DFT results

SrMgAg5 (I-4m2, No. 119) by r²SCAN => 300 K lattice-scattering resistivity in the basal plane 9.916 μΩ cm, c-axis electron-phonon resistivity at 300 K 10.92 μΩ cm, EPC constant λ 0.251, conduction-electron mean free path at 300 K 16.20 nm
CaInGe (P3m1, No. 156) by r²SCAN (remark: doubtful) => 300 K lattice-scattering resistivity in the basal plane 72.08 μΩ cm